CeSn3(110) surface (Pm-3m), outermost layer half a plane of CeSn, subsurface 2 Sn; r2SCAN; mean tensile surface stress (τ11 + τ22)/2: 0.9 N/m
α-PdBi2 (C2/m), (010) surface, ending in PdBi2 over PdBi2; r2SCAN; mean tensile surface stress (τ11 + τ22)/2: 0.8 N/m
tribarium silicate(100) surface (I4/mcm), outermost layer Ba, subsurface 2 O; r2SCAN; mean tensile surface stress (τ11 + τ22)/2: 0.5 N/m
PbFCl-type NdSF(100) surface, outermost layer NdSF, subsurface NdSF; r2SCAN (remark: 4f levels left out); mean tensile surface stress (τ11 + τ22)/2: 0.5 N/m